Simulation summary

When Hf(NO3)4 adsorbed on a full inhibitor layer of butanethiol (bound by BuSH + OH* → C4H9S* + H2O; 3.3 per nm²) on amorphous HfO2 surface with an OH density of 6.7 nm⁻² (1.19 nm² cell) is calculated with r2SCAN+rVV10 (remark: not checked against measurements; includes a rearrangement of the surface; one patch of a glass that a learned potential made), the molecular adsorption energy (negative if bound) is -1.41 eV.
We ran optB88-vdW//r2SCAN+rVV10 on the reaction MoO2(acac)2 → MoO2(acac)* + acac* (MoO2(acac)2 = bis(acetylacetonato)dioxomolybdenum) on bare Ru(0001) slab (1.57 nm² cell) (remark: not checked against measurements) and found that its reaction energy from the separated reactants to the adsorbed products is -3.41 eV.
When HfCl4 adsorbed on a full inhibitor layer of benzoic acid (bound by PhCOOH + OH* → C7H5O2* + H2O; 3.4 per nm²), less one molecule per cell, on amorphous SiO2 surface with an OH density of 4.1 nm⁻² (1.45 nm² cell, gas at 10 Pa) is calculated with transition-state theory on optB88-vdW//r2SCAN+rVV10 (remark: not checked against measurements; one patch of a glass that a learned potential made; the slab has a lower form; with estimated vibrations), the log₁₀ of the equilibrium fractional surface coverage of the undissociated molecule at 250 °C, reactions excluded is 0.0.
When trimethylindium adsorbed on a full inhibitor layer of butanethiol (bound by BuSH → C4H9S* + ½ H2; 5.6 per nm²) on clean (100)-oriented TiN surface (1.78 nm² cell, gas at 10 Pa) is calculated with transition-state theory on r2SCAN+rVV10 (remark: not checked against measurements; its electronic state is in doubt; the reference layer relaxed to a lower form; with estimated vibrations), the log₁₀ of the equilibrium fractional surface coverage of the undissociated molecule at 250 °C, reactions excluded is -9.1.
When the reaction Hf(OiPr)4 → C12H27HfO4* + H* (by C-H scission; Hf(OiPr)4 = tetraisopropoxohafnium) at a full inhibitor layer of acetic acid (bound by AcOH → C2H3O2* + ½ H2; 6.7 per nm²) on bare Cu(111) slab (1.48 nm² cell) is calculated with optB88-vdW//r2SCAN+rVV10 (remark: not checked against measurements; a product has no bond to the surface, and might desorb; the inhibitors move aside, over an unknown barrier), the reaction energy from the separated reactants to the adsorbed products is 1.07 eV.
We ran transition-state theory on rev-vdW-DF2//r2SCAN+rVV10 on the reaction MoCl5 → MoCl4* + Cl* at a full inhibitor layer of butylsilane (bound by SiH3(nBu) → SiC4H11* + ½ H2; 4.7 per nm²) on bare W(110) slab (1.48 nm² cell, gas at 10 Pa) (remark: not checked against measurements; from a constrained structure, not a true saddle; other bonds change too; the adsorbed precursor is ionized, so this holds only at about one per cell; the inhibitors move aside, over an unknown barrier; the top is only an upper limit; the top may be a constrained point on the way into the layer; with estimated vibrations) and found that its base-10 logarithm of the unimolecular rate constant from the adsorbed state in s⁻¹ at 400 °C is 3.3.